Calculated properties

When a Ga atom (with a share of the trapped electrons; neighbours O at 1.86, 1.88 and 2.03 Å; nearest metal Zn at 2.42 Å; 1.43 Å from the defect) at an O vacancy (charge 0; the missing O was bonded to 1 Ga and 2 Zn; nearest metals Ga at 1.4 Å, Zn at 1.8 Å, Ga at 2.9 Å, Zn at 3.1 Å and Ga at 3.8 Å) in amorphous InGaZnO4 of low density (5.53 g/cm³) is calculated with r2SCAN (remark: not checked against measurements; a learned potential made the glass; with the core hole its sign may differ), the Ga 1s XPS binding energy shift (initial-state approximation) referenced to the mean of all Ga sites in the defect-free film is -0.29 eV and the Ga 1s binding energy shift without final-state effects, relative to the same atom in the absence of the defect is -0.15 eV.